DFT results

Ga2Pt2Rh (space group P-3m1) | r2SCAN | density of states within about 0.2 eV of the Fermi energy 0.211 states/eV per atom
Al4NiSc2Si2, (001)-cut slab, roughly 9 angstroms thick, using the ordered phase's crystallographic axes, outermost scandium atoms replaced by lutetium | LDA | density of states within about 0.2 eV of the Fermi energy 0.552 states/eV per atom
Sn2AuPtSr, (100)-cut slab, roughly 9 angstroms thick, using the ordered phase's crystallographic axes, outermost tin atoms replaced by germanium | r2SCAN (remark: doubtful) | density of states within about 0.2 eV of the Fermi energy 0.526 states/eV per atom
Au4Pd4Hf (space group I4/mmm), (001) slab, film thickness 3.9 Å | BEEF-vdW (remark: doubtful) | density of states within about 0.2 eV of the Fermi energy 0.286 states/eV per atom
SrBaGe3 (space group Cmcm), (001) slab, film thickness 6.3 Å | rev-vdW-DF2 | density of states within about 0.2 eV of the Fermi energy 0.600 states/eV per atom
SnV (space group I4/mmm), (001) slab, film thickness 22.3 Å | rSCAN | density of states within about 0.2 eV of the Fermi energy 0.638 states/eV per atom
Pd3MoHf4 (space group P4/mmm), (110) slab, film thickness 11.5 Å | r2SCAN+SOC | density of states within about 0.2 eV of the Fermi energy 0.918 states/eV per atom
Cu5PtSc6 (space group Cmmm), (010) slab, film thickness 20.5 Å | r2SCAN+SOC | density of states within about 0.2 eV of the Fermi energy 0.700 states/eV per atom
Zr3TiVN5 (space group Imm2), (010) surface, 4.4 Å film | PBEsol (remark: not the ground state) | density of states within about 0.2 eV of the Fermi energy 0.573 states/eV per atom | spin polarization P close to the Fermi level 14.17 % | maximum local spin moment 0.797 μ_B
Zr3Ta2C5, (100) film, about 14 Å thick ({211} on the underlying cubic axes), with Al for the outermost Ta | HISS | density of states within about 0.2 eV of the Fermi energy 0.258 states/eV per atom
Rh3Ru (space group P4/mmm) | r2SCAN | density of states within about 0.2 eV of the Fermi energy 1.168 states/eV per atom | Fermi-surface average of vF 5.065 10⁵ m/s
Cu2PtFe (space group I-4m2), (100) slab, film thickness 5.5 Å | r2SCAN+rVV10 | density of states within about 0.2 eV of the Fermi energy 0.648 states/eV per atom | spin polarization P close to the Fermi level -45.22 % | maximum local spin moment 3.474 μ_B
Ra2Sn (space group Fm-3m), (311) surface, 10.2 Å film | PBEsol | density of states within about 0.2 eV of the Fermi energy 0.939 states/eV per atom
Al5Zn2Ba (space group Immm) | GAM | density of states within about 0.2 eV of the Fermi energy 0.299 states/eV per atom
Ta4SiSe8 (space group F-43m), (001) slab, film thickness 5.2 Å | HSE06 | density of states within about 0.2 eV of the Fermi energy 0.316 states/eV per atom
Pd2InGa (space group P4/mmm), (110) surface, 8.7 Å film | HSE06 | density of states within about 0.2 eV of the Fermi energy 0.310 states/eV per atom
Ba4CaAg (space group P4/mmm), (110) surface, 5.8 Å film | WC | density of states within about 0.2 eV of the Fermi energy 1.062 states/eV per atom
Y3Rh2NiIn3 (space group P-62m), (10-10) surface, 12.8 Å film | r2SCAN+rVV10 | density of states within about 0.2 eV of the Fermi energy 0.647 states/eV per atom
Al4Ga2La (space group Cmmm) | TM | density of states within about 0.2 eV of the Fermi energy 0.550 states/eV per atom
CuNb5 (space group P4/mmm), (110) slab, film thickness 9.3 Å | rev-vdW-DF2 | density of states within about 0.2 eV of the Fermi energy 1.077 states/eV per atom
CuAg3 (space group R-3m), (10-10) slab, film thickness 8.1 Å | r2SCAN | density of states within about 0.2 eV of the Fermi energy 0.290 states/eV per atom
Co2NiAg (space group P4mm) | r2SCAN | density of states within about 0.2 eV of the Fermi energy 0.700 states/eV per atom | Fermi-surface average of vF 3.932 10⁵ m/s | spin polarization P close to the Fermi level -62.21 % | maximum local spin moment 1.902 μ_B
Pd2Sc3Mg (space group P4/mmm), (110) slab, film thickness 11.9 Å | SCAN+rVV10 | density of states within about 0.2 eV of the Fermi energy 0.832 states/eV per atom
α-tantalum metal | r2SCAN | density of states within about 0.2 eV of the Fermi energy 1.280 states/eV per atom | Fermi-surface average of vF 6.123 10⁵ m/s
Mg4Au2In (space group R-3m) | r2SCAN | density of states within about 0.2 eV of the Fermi energy 0.334 states/eV per atom
Cu2RuY8 (space group C2/m), (100) slab, film thickness 8.1 Å | r2SCAN | density of states within about 0.2 eV of the Fermi energy 0.933 states/eV per atom
AlMoSb (space group I4mm), (100) slab, film thickness 5.2 Å | r2SCAN | density of states within about 0.2 eV of the Fermi energy 0.769 states/eV per atom
VSiSb (space group P4/nmm), (100) slab, film thickness 5.3 Å | PBEsol (remark: doubtful) | density of states within about 0.2 eV of the Fermi energy 0.803 states/eV per atom
SnPd5Te2 (space group I4/mmm) | optB88-vdW | density of states within about 0.2 eV of the Fermi energy 0.360 states/eV per atom
Al3CuNi, (11-20)-cut slab, ca. 8 Å thick, outermost aluminum exchanged for magnesium | r2SCAN | density of states within about 0.2 eV of the Fermi energy 0.435 states/eV per atom
La5CoAu2 (space group Pbam), (100) surface, 13.5 Å film | HISS | density of states within about 0.2 eV of the Fermi energy 0.749 states/eV per atom
Pt4IrSc5 (space group P4/mmm) | HSE06 | density of states within about 0.2 eV of the Fermi energy 0.425 states/eV per atom